Task: estimate the PBEsol result for the (110) surface of ScAlN2 in P4/mmm (6.5 Å film).
Answer: CBM depth below vacuum 2.5 eV

Task: estimate the LDA result for a TlInS₂-II(112̄0) slab (3.8-Å-thick slab).
Answer: CBM depth below vacuum 4.4 eV

Task: estimate the r²SCAN result for the (110) surface of Pd in Fm-3m (16.4 Å film).
Answer: mean density of states in a window of roughly ±0.2 eV centred on E_F 2.051 states/eV per atom

Task: estimate the PBE+D3(BJ) result for a two-dimensional structure of monoclinic Pb₃SnO₄ in Pm (1L).
Answer: cleavage energy 0.4 J m-2

Q: What does PBEsol give for a neutral Ti vacancy defect in ilmenite-type NiTiO₃ (40-atom host supercell) (remark: not the ground state)?
A: The total magnetization of the cell is 12 μ_B and the maximum local spin moment is 1.471 μ_B.

Task: estimate the r²SCAN+D3(BJ)-ATM result for a B1 KF(110) slab (15.0-Å-thick slab).
Answer: calculated band gap 5.5 eV
As measured, bulk KF (rock-salt, Fm-3m) has a band gap of 11.0 eV (approximate).

Q: What does SevenNet-l3i5 (machine-learned potential) give for MgBe3O4 in P3m1 (remark: without LO-TO splitting)?
A: The highest Γ-point phonon frequency is 1032 cm^-1.

Task: estimate the rev-vdW-DF2 result for Bi substituting for Te (3-fold site) in rhombohedral Sb2Te3 in R-3m (1 in 21).
Answer: ΔE_sub 0.4 eV

Task: estimate the PET-OMat-S (machine-learned potential) result for In substituting for Cd in MgCdSSe in P3m1 (1 in 9).
Answer: ΔE_sub 0.7 eV

Q: What does PET-OMat-S+D3(BJ) (machine-learned potential) give for a sheet of MoSeTe in P-3m1 (5 layers)?
A: The cleavage energy is 0.6 J m-2.

Q: What does PBEsol give for a neutral interstitial Cu atom in alpha-CsHF₂ (32-atom supercell, referenced to the pure elements)?
A: The E_f is 3.3 eV.

Q: What does PET-OMat-S (machine-learned potential) give for a neutral Sn vacancy in Rb2SnBr3Cl3 in Fmm2 (36-atom cell, from the pure elements)?
A: The E_f is 5.0 eV.

Task: estimate the PBE+D3(BJ) result for Se on the Br site (next to 2 Hg) in tetragonal CdHgBr₄ in P4̄m2 (+0.75% biaxial strain in the (001) plane, 1/16 doping).
Answer: cell length a 4.205 Å, c-axis length 11.13 Å, average nearest-neighbor distance at the 2-coordinate dopant site 2.562 Å and change in average atomic volume -1.176 %

Task: estimate the r²SCAN result for N on the B site in rhombohedral ThB₂C in R3̄m (site fraction 1/12).
Answer: ΔE_sub 1.9 eV

Q: What does PBEsol give for the (0001) surface of PaPt3 in P63/mmc (7.5 Å film)?
A: The specific surface energy is 1.5 J m-2.

Task: estimate the LDA result for Ag2PdSn in Pmmn.
Answer: cell length a 4.622 Å, lattice parameter b 5.570 Å, c-axis length 5.140 Å, crystallographic density D_x 11.06 g/cc, avg. NN distance r_NN 2.763 Å and shortest nearest-neighbor distance 2.757 Å

Task: estimate the RPBE result for an orthorhombic HfTiSi₄(110) slab in F222 (6.4-Å-thick slab) (remark: doubtful: it includes the strain energy of another functional's geometry).
Answer: specific surface energy 2.0 J m-2

Q: What does HSE06@PBE give for a sheet of Sb2Se2Te in R3m (2 layers) (remark: doubtful)?
A: The CBM depth below vacuum is 4.9 eV.

Q: What does SevenNet-l3i5 (machine-learned potential) give for rhombohedral GeSiCSn in R3m?
A: The formation energy from the elements is 0.3 eV per atom.

Q: What does PBE give for an orthorhombic VW₂N₃(010) slab in Amm2 (5.7-Å-thick slab)?
A: The workfunction is 4.5 eV.

Q: What does PBE+D3 give for rhombohedral In₄AlPAs₄ in R3m (remark: doubtful: so small a gap may close between the k-points)?
A: The calculated band gap is 0.0 eV.

Task: estimate the LDA result for monoclinic Mn₂BiSbSe₄I₂ in Cm.
Answer: magnetic moment per atom 1.0 μB per atom

Task: estimate the MACE-MPA-0 (machine-learned potential) result for orthorhombic Ti₄TaMo₂Al₉ in Pmmm.
Answer: formation energy from the elements -0.3 eV per atom

Task: estimate the LAK result for hexagonal PbMg₂S₃O₁₂ in P6₃/m.
Answer: average electron effective mass 1.50 m₀